We ran a search for hops corrected in HSE06 (with a learned potential, which alone relaxed some or all structures) on Ca2MnTaO6 (P-1) and found that its migration barrier for interstitial H in all three directions, by HSE06 is 0.663 eV.
When scheelite-type sodium perrhenate is calculated with a search for hops corrected in HSE06 (with a learned potential, which alone relaxed some or all structures) (remark: here with no correction for the supercell's size), the migration barrier for interstitial H in all three directions, by HSE06 is 0.401 eV.
When yttrium gallium garnet (Y3Ga5O12) (Ia-3d) is calculated with a search for hops corrected in HSE06 (with a learned potential, which alone relaxed some or all structures), the migration barrier for interstitial H in all three directions, by HSE06 is 0.465 eV.
When α-FeSO4 (Cmcm) is calculated with a search for hops corrected in HSE06 (with a learned potential, which alone relaxed some or all structures), the migration barrier for interstitial H in all three directions, by HSE06 is 0.879 eV.
We ran a search for hops corrected in HSE06 (with a learned potential, which alone relaxed some or all structures) on ZrVO4 (P2/c) and found that its migration barrier for interstitial H in all three directions, by HSE06 is 1.117 eV.
When MnWO4 (P2/c) (ion: H, by: interstitial, directions: 3) is calculated with a search for hops corrected in HSE06 (with a learned potential, which alone relaxed some or all structures) (remark: here with no correction for the supercell's size), the migration barrier for interstitial H in all three directions, by HSE06 is 0.879 eV.
We ran HSE06 (on a learned potential's structures, which DFT didn't relax again where its forces were small, with any size correction from that potential's own relaxations, and in HSE06's lattice) on strontium gallium tantalate (Sr2GaTaO6) (I4/m) (remark: here with no correction for the supercell's size) and found that its migration barrier for interstitial H in all three directions, by HSE06 is 0.685 eV.